With HSE06 on r²SCAN+rVV10 geometries, we obtain for a proton forming a bond with one N atom in the 180° (10-10) domain wall of wurtzite-structured GaN (inversion domain boundary of zigzag IDB* type, charge state +1, wall area per defect 99 Å², wall advancing as a flat plane) (remark: not checked against measurements; uncorrected for its images' field, which can attract the wall) an energy barrier for the domain wall to step through the defect in the easier direction of 2.712 eV, an activation energy for the domain wall to step through the defect (harder direction) of 3.405 eV, an overall energy barrier for the domain wall to pass the defect, easier direction of 4.038 eV and an overall energy barrier for the domain wall to pass the defect, harder direction of 4.130 eV.
With HSE06 on r²SCAN+rVV10 geometries, we obtain for tetragonal Mg-doped PbTiO3 with the Mg_Ti–V_O pair sitting at its 180° (100) domain wall (SrTiO3 epitaxial constraint on a and b, wall area per complex 65 Å², charge state 0, constituents at (0.5, 0.5, 0.5) and (0.5, 0, 0.5) in the nonpolar reference structure, wall forced to stay flat as it advances) (remark: not checked against measurements; may not be converged with the cell's length) an energy barrier for the domain wall to step through the defect in the easier direction of 0.161 eV, an activation energy for the domain wall to step through the defect (harder direction) of 0.161 eV, an overall energy barrier for the domain wall to pass the defect, easier direction of 0.938 eV, an overall energy barrier for the domain wall to pass the defect, harder direction of 0.939 eV and an intrinsic domain-wall motion barrier (no defect) for the same wall area of 0.402 eV.